First-principles data

According to r²SCAN+rVV10, Ru substituting for Co in La3CoBi in R-3m (1 in 7) has a D(E) averaged from about 0.4 eV below to about 0.4 eV above EF of 0.842 states/eV per atom.
At the DFT-HSE06 level, a neutral Ca vacancy in CaLa3Se4 in Pm-3m (32-atom cell) (remark: doubtful) shows a D(E) averaged from about 0.4 eV below to about 0.4 eV above EF of 0.354 states/eV per atom.
According to DFT-r2SCAN, the neutral point defect Vac_Mn in Cr5MnSi2 in P-4m2 (periodic cell with 32 atoms) has a D(E) averaged from about 0.4 eV below to about 0.4 eV above EF of 0.724 states/eV per atom.
According to rMS-RPBEl, VAu15Cu16 in I4/mmm has a D(E) averaged from about 0.4 eV below to about 0.4 eV above EF of 0.348 states/eV per atom, a spin polarisation in the vicinity of the Fermi level of 12.36 % and a highest spin magnetic moment among all atomic sites of 2.333 μB.
At the optPBE-vdW level, the point defect Cu_Ir in Ti4IrAu in P4/mmm (1-in-4 replacement) shows a D(E) averaged from about 0.4 eV below to about 0.4 eV above EF of 0.689 states/eV per atom.
According to rev-vdW-DF2, Ba3SrMg8 in P3m1 has a D(E) averaged from about 0.4 eV below to about 0.4 eV above EF of 0.728 states/eV per atom.
At the DFT-r2SCAN level, the point defect In_Sn (next to 2 Ge and 2 Sn) in Sn2Ge3 in C2 (1-in-12 replacement) shows a D(E) averaged from about 0.4 eV below to about 0.4 eV above EF of 0.160 states/eV per atom.
At the DFT-PBEsol level, Mg2FeO4 in Fddd (remark: doubtful: it relaxed to a cell whose proportions differ from the given one's by over 8%) shows a D(E) averaged from about 0.4 eV below to about 0.4 eV above EF of 0.394 states/eV per atom, a spin polarisation in the vicinity of the Fermi level of 99.83 % and a highest spin magnetic moment among all atomic sites of 3.008 μB.
At the DFT-r2SCAN level, the neutral point defect Pt_i in platinum dibismuthide in P-3m1 (periodic cell with 27 atoms) shows a D(E) averaged from about 0.4 eV below to about 0.4 eV above EF of 0.532 states/eV per atom.
According to DFT-PBEsol, Sc8P4Se3S in Fmm2 has a D(E) averaged from about 0.4 eV below to about 0.4 eV above EF of 0.362 states/eV per atom and a ΔE_mix vs. Pmmn Sc2PSe and Pmmn Sc2PS of 3.361 meV/atom.
At the DFT-r2SCAN level, the neutral point defect H_i in Pd7Cu3 in C2/m (periodic cell with 30 atoms) shows a D(E) averaged from about 0.4 eV below to about 0.4 eV above EF of 0.920 states/eV per atom.
According to DFT-HSE06, Pb substituting for Ga in Mg14InGa in P4/mmm (1 in 4) (remark: doubtful) has a D(E) averaged from about 0.4 eV below to about 0.4 eV above EF of 0.339 states/eV per atom.
According to HISS, the neutral point defect Ge_Si (site 2 of 10) in Sn3GeSi10 in Cm (periodic cell with 42 atoms) (remark: doubtful: the average over energy may be far from the value at the Fermi level itself, and can even change the other way) has a D(E) averaged from about 0.4 eV below to about 0.4 eV above EF of 0.033 states/eV per atom.
According to DFT-HSE06, Ge substituting for Si in MgScAu2Si2 in Amm2 (1 in 8) has a D(E) averaged from about 0.4 eV below to about 0.4 eV above EF of 0.252 states/eV per atom.
According to DFT-HSE06, a neutral La-on-In antisite (12-fold site) in LaFeIn5 in P4/mmm (28-atom cell) (remark: not the ground state) has a D(E) averaged from about 0.4 eV below to about 0.4 eV above EF of 0.368 states/eV per atom, a spin polarisation in the vicinity of the Fermi level of -5.30 %, a total spin moment per cell of 10.31 μB and a highest spin magnetic moment among all atomic sites of 2.892 μB.
According to DFT-r2SCAN, Ni substituting for Pt (site 2 of 2) in FeRh5Pt4 in P4/mmm (25% Ni) (remark: not the ground state; doubtful) has a D(E) averaged from about 0.4 eV below to about 0.4 eV above EF of 1.263 states/eV per atom, a spin polarisation in the vicinity of the Fermi level of -0.93 %, a total spin moment per cell of 4.847 μB and a highest spin magnetic moment among all atomic sites of 3.297 μB.